Computed values

Crystal; Case; Functional; Remark; ¹¹⁵In isotropic hyperfine coupling constant [MHz]; ¹¹⁵In HFCC (smallest-magnitude principal component) [MHz]; ¹¹⁵In HFCC (intermediate-magnitude principal component) [MHz]; ¹¹⁵In hyperfine coupling tensor principal component (largest in magnitude) [MHz]
amorphous In-Ga oxide (In:Ga = 2:1); "In atom (neighbours O at 2.05, 2.07, 2.25, 2.33, 2.42 and 2.45 Å; nearest metal Ga at 3.09 Å; 3.94 Å from the defect) at an O vacancy (charge +1; the missing O was bonded to 2 In and 1 Ga; nearest metals Ga at 1.8 Å, In at 2.1 Å, In at 2.3 Å, In at 3.2 Å and Ga at 3.3 Å)"; LAK on r2SCAN geometries; "not checked against measurements; a learned potential made the glass; the structure isn't a minimum in HSE06; it may ionize in a larger cell; the isotropic part lacks core polarization; this form is never the stable one in HSE06"; 128; 128; 128; 129